At the PET-OMAD-S (machine-learned potential) level, MgCd4S3TeSe (Pm) shows a G_Hill of 14.90 GPa, a VRH Young's modulus of 40.77 GPa, a highest Gamma-point phonon wavenumber of the calculated cell of 304.1 cm⁻¹, a mixing energy relative to MgCd₄S₃Se₂ and MgCd₄S₃Te₂ in the R3m structure of 0.324 meV atom⁻¹, a Poisson's ratio (Hill) of 0.368 and a polycrystalline longitudinal sound velocity of 3.853 km/s.
According to PET-MAD-S 1.6 (machine-learned potential), Ba₆Mg₂In (Fmmm, no. 69) has a G_Hill of 8.99 GPa, a VRH Young's modulus of 21.82 GPa, a Poisson's ratio (Hill) of 0.214, a polycrystalline longitudinal sound velocity of 2.566 km/s, a polycrystalline shear wave velocity of 1.548 km/s and a Debye temperature Θ_D from the average sound velocity of 139.7 K.
According to PBEsol, Zn₃S₂Te (P6₃mc, no. 186) has a G_Hill of 29.61 GPa, a VRH Young's modulus of 77.11 GPa, an elastic stiffness constant C11 of 106.9 GPa, an elastic stiffness constant C12 of 47.42 GPa and an elastic stiffness constant C13 of 37.68 GPa.
According to SevenNet-0 (machine-learned potential), Ti₂VSi₆ (C222, no. 21) has a G_Hill of 58.88 GPa, a VRH Young's modulus of 157.3 GPa, a Poisson's ratio (Hill) of 0.336, a polycrystalline longitudinal sound velocity of 7.483 km/s, a polycrystalline shear wave velocity of 3.719 km/s and a Debye temperature Θ_D from the average sound velocity of 519.8 K.
At the PET-MAD-S 1.6 (machine-learned potential) level, InGaF₆ (R3̄, no. 148) shows a G_Hill of 33.66 GPa, a VRH Young's modulus of 75.55 GPa, an elastic stiffness constant C11 of 68.98 GPa, an elastic stiffness constant C12 of -11.29 GPa, an elastic stiffness constant C13 of 31.12 GPa and an elastic stiffness constant C33 of 101.5 GPa.
According to EAM (force field), FePdNi₃ (P1̄, no. 2) has a G_Hill of 50.17 GPa, a VRH Young's modulus of 135.1 GPa, a Poisson's ratio (Hill) of 0.347, a polycrystalline longitudinal sound velocity of 4.772 km/s, a polycrystalline shear wave velocity of 2.310 km/s and a Debye temperature Θ_D from the average sound velocity of 338.1 K.
At the PBEsol level, CsSr₂O₆I (R3, no. 146) shows a G_Hill of 21.38 GPa, a VRH Young's modulus of 57.54 GPa, an elastic stiffness constant C11 of 106.5 GPa, an elastic stiffness constant C12 of 53.02 GPa, an elastic stiffness constant C13 of 46.71 GPa and an elastic stiffness constant C33 of 70.13 GPa.
According to MEAM (force field), MnFeCo₄Ni₈ (Cm, no. 8) has a G_Hill of 83.43 GPa, a VRH Young's modulus of 219.7 GPa, a highest Gamma-point phonon wavenumber of the calculated cell of 305.2 cm⁻¹, a mixing energy relative to FeCo₂Ni₄ and MnCo₂Ni₄ in the R3m structure of -2.587 meV atom⁻¹, a Poisson's ratio (Hill) of 0.317 and a polycrystalline longitudinal sound velocity of 5.987 km/s.
According to GAM, Al3BAs4 (Cm) has a G_Hill of 50.65 GPa, a VRH Young's modulus of 122.4 GPa, a Poisson's ratio (Hill) of 0.208, an empirical-model Hv of 7.648 GPa, a polycrystalline longitudinal sound velocity of 5.987 km/s and a polycrystalline shear wave velocity of 3.635 km/s.
According to PET-OMat-S (machine-learned potential), CaLa₃Rh₄Sn₈ (Cm, no. 8) has a G_Hill of 26.09 GPa, a VRH Young's modulus of 69.51 GPa, a highest Gamma-point phonon wavenumber of the calculated cell of 176.5 cm⁻¹, a mixing energy relative to CaRhSn₂ and LaRhSn₂ in the Cmcm structure of -0.617 meV atom⁻¹, a Poisson's ratio (Hill) of 0.332 and a polycrystalline longitudinal sound velocity of 3.613 km/s.
At the MACE-MPA-0+D3(BJ) (machine-learned potential) level, Lu3ScH4O4Se4 (Cm) shows a G_Hill of 29.23 GPa, a VRH Young's modulus of 76.59 GPa, a highest Gamma-point phonon wavenumber of the calculated cell of 3280 cm⁻¹, a mixing energy relative to LuHOSe and ScHOSe in the P21/m structure of 1.764 meV atom⁻¹, a Poisson's ratio (Hill) of 0.310 and a polycrystalline longitudinal sound velocity of 4.009 km/s.
At the SevenNet-0 (machine-learned potential) level, LaY2IrO7 (Cmcm) shows a G_Hill of 62.07 GPa, a VRH Young's modulus of 162.0 GPa, a highest Gamma-point phonon wavenumber of the calculated cell of 613.2 cm⁻¹, a Poisson's ratio (Hill) of 0.305, a polycrystalline longitudinal sound velocity of 5.671 km/s and a polycrystalline shear wave velocity of 3.006 km/s.
According to r2SCAN, Rb₅CuBi₂ (R3̄m, no. 166) has a G_Hill of 4.53 GPa, a VRH Young's modulus of 12.26 GPa, an elastic stiffness constant C11 of 26.56 GPa, an elastic stiffness constant C12 of 10.95 GPa, an elastic stiffness constant C13 of 3.53 GPa and an elastic stiffness constant C33 of 36.40 GPa.
At the PET-MAD-S 1.6 (machine-learned potential) level, Sc₆S₂Se (C2/m, no. 12) shows a G_Hill of 40.13 GPa, a VRH Young's modulus of 102.6 GPa, a highest Gamma-point phonon wavenumber of the calculated cell of 308.5 cm⁻¹, a Poisson's ratio (Hill) of 0.278, a polycrystalline longitudinal sound velocity of 5.812 km/s and a polycrystalline shear wave velocity of 3.224 km/s.
According to MACE-MPA-0 (machine-learned potential), Zn₄Ga₆Al₅In (C2/m, no. 12) has a G_Hill of 7.06 GPa, a VRH Young's modulus of 20.38 GPa, a highest Gamma-point phonon wavenumber of the calculated cell of 193.3 cm⁻¹, a mixing energy relative to Zn₂Ga₃Al₃ and Zn₂Ga₃In₃ in the Immm structure of 18.03 meV atom⁻¹, a Poisson's ratio (Hill) of 0.443 and a polycrystalline longitudinal sound velocity of 3.546 km/s.
According to MACE-MPA-0 (machine-learned potential), Heusler HfPd2Sn (Fm-3m) has a G_Hill of 40.81 GPa, a VRH Young's modulus of 112.0 GPa, an elastic stiffness constant C11 of 175.6 GPa, an elastic stiffness constant C12 of 131.6 GPa, an elastic stiffness constant C44 of 61.66 GPa and a Poisson's ratio (Hill) of 0.372.